DFT results

Crystal; Symmetry; Theory; Result
Ca2CdO3; P-3m1; DFT-LDA; "lowest optical phonon at the zone centre (negative if imaginary) 114.3 cm⁻¹; mean electronic relative permittivity 4.390; long-wavelength refractive index (mean over directions) 2.095; birefringence (extraordinary less ordinary index) -0.036"
tetragonal CuMg; P4/mmm, tetragonal; r2SCAN meta-GGA; phonon-limited resistivity at 300 K 4 μΩ cm